| Formula | Space group | Case | Theory | Remark | Result |
|---|---|---|---|---|---|
| CaCs4F5 | I4/m | - | PBEsol | - | incompressibility 15 GPa |
| CoSn2 | I4/mcm | Sc substituting for Co, 1 in 8 | AM05 | doubtful: it includes the strain energy of another functional's geometry | substitutional energy -0.1 eV |